Simulation summary

At the ωB97M-V//ωB97X-D3(BJ) level, the gas-phase ion-pair dissociation e⁻ + GeBrI2 → GeI2⁺ + Br⁻ + e⁻ (remark: not checked against measurements) shows a thermochemical threshold at 0 K of 7.32 eV.
According to harmonic transition-state theory on optB88-vdW//rev-vdW-DF2, the decomposition of surface-bound AlCl3 to surface-bound AlCl2 and chlorine adatom on Rh(211) (remark: the same calculation in rev-vdW-DF2 missed its lab check on barriers; it probably has a faster way to split) has a lg(k_fwd/s⁻¹) at 200 °C of 12.2, a lg(k_fwd/s⁻¹) at 300 °C of 12.3, a lg(k_fwd/s⁻¹) at 400 °C of 12.3, a log10 k_b (s⁻¹ per site, unit coverages) at 300 °C of 8.8 and a log10 γ at 300 °C, γ = reaction probability per gas-surface collision of 0.0.
At the rev-vdW-DF2 level, Al-terminated Al3Ta(110) with one Ta atom 1.3 Å below the surface replaced by Zn (Zn relaxes off the site) shows a z(Zn) − z(top atoms of clean surface) of -0.06 Å, an off-site displacement of Zn of 1.20 Å, a minimum Zn–Al interatomic distance of 2.65 Å, a Bader charge of the zinc atom of -0.53 e and a maximum host-atom displacement of 0.19 Å.
At the r2SCAN + Boltzmann transport with electron-phonon scattering level, trinickel silicide (Ni3Si) [Pm-3m] (remark: this method missed its lab check) shows an intrinsic (phonon-limited) resistivity ρ at 295 K of 35.2 μΩ cm and an electron mean free path λ at 295 K, from the ρλ product and the phonon-limited resistivity of 6.83 nm.